Simulation summary

formula, system, theory, remark, elastic constant C44 [GPa], elastic constant C55 [GPa], elastic constant C66 [GPa]
polar orthorhombic (Pca21) HfO2 with Sr on 3.12% of the cation sites and Nb on 6.25% of the cation sites, "stress-free, one quasi-random Hf29Nb2SrO64 cell, single domain, axis 1 the long one and 3 along the polarization as counted from fluorite", HSE06, not checked against measurements, 94, 85, 128
"polar orthorhombic HfO2 (space group Pca2_1) with compensating V_O on 3.12% of O sites and Y on 12.5% of cation sites, the dopants filling adjacent cation planes normal to the b axis in turn", "zero stress, Hf28Y4O62 supercell, single domain, axis 1 ∥ long axis, axis 3 ∥ P (fluorite reference)", LDA, not checked against measurements, 82, 71, 109